Simulation summary

pristine Mo(110) compared with an amorphous Si3N4 surface carrying 4.3 NH2 and 4.3 NH groups per nm², initial uptake of Mo(CO)6 after the inhibitor pivalic acid (100 Pa; a full layer wherever it stays), precursor partial pressure 10 Pa | transition-state theory on rev-vdW-DF2//r2SCAN+rVV10 (no better than guessing on published processes) (remark: this method missed its lab check on sticking probabilities; first steps on ideal surfaces, not a film's selectivity; one patch of a glass that a learned potential made; the limits are for a further step that takes 1 s or no time; the slab has a lower form; this approach missed its lab check on selectivity; uptake on Mo(110) is rough; uptake on Si3N4 is rough) | minimum log10 ratio of the uptake rate on Mo(110) to that on Si3N4 at 150 °C: -5.4 | upper bound of log_10(r_Mo(110)/r_Si3N4), r = uptake rate, at 150 °C: 5.6